Simulation summary

crystal, space group, method, result
marcasite-type RuTe2, Pnnm, Boltzmann equation in r²SCAN, "share of the lattice thermal conductivity that is tunnelling between modes at 300 K by the Boltzmann equation in r2SCAN 0.17 %; ratio of the best direction's lattice thermal conductivity to the worst's at 300 K by the Boltzmann equation in r2SCAN 1.24; lattice thermal conductivity in its worst direction at 300 K by the Boltzmann equation in r2SCAN 21.18 W/(m K); mean width of the phonons, as a share of their frequency, in r2SCAN at 300 K 0.2 %; mean lattice thermal conductivity in r2SCAN at 300 K 23.33 W/(m K)"
HfW2O8, C2/m, Boltzmann equation in r²SCAN+rVV10, "share of the lattice thermal conductivity that is tunnelling between modes at 300 K by the Boltzmann equation in r2SCAN 9.12 %; ratio of the best direction's lattice thermal conductivity to the worst's at 300 K by the Boltzmann equation in r2SCAN 2.39; lattice thermal conductivity in its worst direction at 300 K by the Boltzmann equation in r2SCAN 1.99 W/(m K); mean width of the phonons, as a share of their frequency, at 300 K by the Boltzmann equation in r2SCAN 3.37 %; mean lattice thermal conductivity in r2SCAN with dispersion forces at 300 K 3.76 W/(m K)"